Hf3Ru2Ir in P4/mmm was studied in DFT (r2SCAN), where its density of states within about 0.2 eV of the Fermi level equals 0.454 states/eV per atom. The (010) surface of CuGeO3 in P21/c (13.5 Å film) was studied in DFT (r2SCAN), where its ionization energy equals 6.95 eV. Within DFT (r2SCAN), a (110)-oriented surface of BiTeS in C2/m (12.3 Å film) (remark: doubtful: it includes the strain energy of another functional's geometry) is found to have a surface energy of 0.26 J/m2. The V_{Se}^0 defect (next to 2 Pd and 1 Sn) in Pd2SnTe3Se3 in Cm (27-atom cell, from the pure elements) was studied in DFT (PBEsol), where its defect formation energy equals 1.15 eV. The (110) surface of La4CSe3 in P2/c (10.7 Å film) was studied in DFT (r2SCAN), where its work function equals 2.34 eV. Within optB86b-vdW, the Cu_{Ge}^0 defect in CaCu2GaGe in Imm2 (25-atom cell, from the pure elements) (remark: doubtful: it includes the strain energy of another functional's geometry) is found to have a defect formation energy of 0.97 eV. Within hybrid DFT (HSE06), a (110)-oriented surface of HfZr5In4 in P4/mmm (8.8 Å film) is found to have a work function of 3.92 eV. Within DFT (PBEsol), Nb4Co2Ag in Cmmm is found to have a density of states within about 0.4 eV of the Fermi level of 1.036 states/eV per atom, a shear modulus (Hill average) of 99.61 GPa, a Young's modulus (Hill average) of 258.0 GPa, a highest zone-centre vibration of the computed cell of 336.1 cm⁻¹, an energy of mixing from Nb4Co3 and Nb4Ag3 in the P6/mmm structure of 66.16 meV/atom and a Poisson's ratio (Hill average) of 0.295. A (100)-oriented surface of Zr2Ni2Sn in P42/mnm (14.0 Å film) was studied in hybrid DFT (HSE06), where its work function equals 3.55 eV. Within vdW-DF3-opt2, YAu2 in I4/mmm is found to have a density of states within about 0.2 eV of the Fermi level of 0.376 states/eV per atom and a mean Fermi velocity of 6.371 10⁵ m/s. Within PET-MAD-S 1.6 (machine-learned potential), La3PtCu in C2/m is found to have an energy of formation of -0.57 eV/atom. Within r2SCAN+D3(BJ), a (001)-oriented surface of RhAsS in P213 (5.8 Å film) is found to have a surface energy of 1.42 J/m2.